Simulation summary

compound  case  theory  remark  thermochemical reaction threshold ΔE(0 K) [eV]
the gas-phase ion-pair formation e⁻ + Bi(SH)3 → Bi(SH)2⁺ + SH⁻ + e⁻  -  ωB97M-V//ωB97X-D3(BJ)  not checked against measurements  7.36
the gas-phase dissociative ionization e⁻ + BH2(OMe) → BH(OMe)⁺ + H + 2 e⁻  -  ωB97M-V//ωB97X-D3(BJ)  not checked against measurements  10.69
the gas-phase dissociative electron attachment e⁻ + Al(OMe) → Al⁻ + OCH3  -  CCSD(T)//ωB97X-D3(BJ)  not checked against measurements  4.66
gas-phase ion-pair formation e⁻ + (SiMeCl2)2 → CH3SiCl2SiCl2CH2⁺ (rearranged) + H⁻ + e⁻  parent molecule: 1,1,2,2-tetrachloro-1,2-dimethyldisilane  r2SCAN-D4//ωB97X-D3(BJ)  not checked against measurements  9.37
gas-phase electron-impact dissociative ionization e + Ru(CO)3 → Ru(CO)2⁺ + CO + 2e  -  B2GP-PLYP-D3(BJ)//ωB97X-D3(BJ)  not checked against measurements  9.56
gas-phase dissociative ionization e⁻ + AlMe(SiH3) → Al(SiH3) + CH3⁺ + 2 e⁻  -  PBE0-D3(BJ)//ωB97X-D3(BJ)  not checked against measurements  12.17
gas-phase dissociative ionization e⁻ + In(MeCp) → In + MeCp⁺ + 2 e⁻  -  B2GP-PLYP-D3(BJ)//ωB97X-D3(BJ)  not checked against measurements; a ground state's spin is unsure  11.11
gas-phase electron-impact dissociative ionization e + Ru(CO)3(N2) → Ru(CO)3⁺ + N2 + 2e  -  PBE0-D3(BJ)//ωB97X-D3(BJ)  not checked against measurements  8.40
the gas-phase dissociative ionization e⁻ + AlS → Al⁺ + S + 2 e⁻  -  PBE0-D3(BJ)//ωB97X-D3(BJ)  not checked against measurements  10.28
the gas-phase ion-pair formation e⁻ + CoI2 → CoI⁺ + I⁻ + e⁻  -  CCSD(T)//ωB97X-D3(BJ)  not checked against measurements  8.31
gas-phase DEA reaction VOBr2 + e⁻ → VBr2⁻ + O  -  PBE0-D3(BJ)//ωB97X-D3(BJ)  not checked against measurements  3.68
formation of the MoO2⁺/NH2⁻ ion pair in electron collisions with free MoO2(NH2) molecules  -  B2GP-PLYP-D3(BJ)//ωB97X-D3(BJ)  not checked against measurements; spin-contaminated  12.19
the gas-phase dissociative ionization e⁻ + GaCl(OH)2 → Ga(OH)2 + Cl⁺ + 2 e⁻  -  r2SCAN-D4//ωB97X-D3(BJ)  not checked against measurements  17.23
gas-phase ion-pair formation e⁻ + iPr → CMe2⁺ + H⁻ + e⁻  parent molecule: isopropyl radical  PBE0-D3(BJ)//ωB97X-D3(BJ)  not checked against measurements  11.22
BCl(O2CH) + Cl⁺ + 2e⁻ channel in the electron ionization of gas-phase BCl2(O2CH)  -  CCSD(T)//ωB97X-D3(BJ)  not checked against measurements  17.27
the gas-phase dissociative electron attachment e⁻ + SnH2(OMe) → SnH(OMe)⁻ + H  -  CCSD(T)//ωB97X-D3(BJ)  not checked against measurements  0.55